Computed values

Compound	Symmetry	Case	Method	Remark	Density of electronic states g(E) within roughly 0.4 eV on either side of the Fermi level [states/eV per atom]
NbO6Sr2Ti	P4/mmm, tetragonal	As substituting for O (next to 2 Ti), with 16.7% arsenic	LDA (VWN)	-	0.088
Al7Pt3	Im-3m, cubic	Ge substituting for Al (4-fold site), with 7.14% germanium	LDA	doubtful	0.234
Ge2SbGaTe5	P3m1	-	rVV10	-	0.388
Al5Ta3	P4/mmm, tetragonal	-	r²SCAN+rVV10	-	0.393
body-centered cubic Mo	-	substitutional Pb dopant, with 3.12% lead	PBE	-	0.634
CMoNTi	P3m1, trigonal	neutral C on the N site (next to 6 Mo), 32-site supercell	PBEsol	-	0.362
ordered HfSe1.5Te0.5	P3m1, trigonal	Cl substituting for Se (site 1 of 3), 1 out of 12	PBE+D3(BJ)	-	0.476
NiAs-type TiAs	P63/mmc	under -0.8% of biaxial strain in the (0001) plane	PBEsol	-	0.771